HSE06 on r2SCAN geometries run on a-InGaZnO₄ (cooling rate 3 K/ps), O atom (bonded to 1 In, 1 Ga and 2 Zn at 1.86 to 2.15 Å), quenched sample no. 3, free of defects (remark: such values missed their lab check; a learned potential made the glass) finished: quadrupole coupling C_Q of ¹⁷O = 2.94 MHz